Simulation summary

rev-vdW-DF2 predicts that the dissociation step *Hf(NH)F → *HfF + *NH on the (100) facet of HfN terminated by both Hf and N (remark: the saddle has no imaginary mode on a rigid slab) has a Hf-N distance in the transition state (breaking bond) of 4.07 Å, a net Bader charge on the adsorbate in the transition state of -1.09 e and a zero-point correction to the forward barrier of -0.03 eV.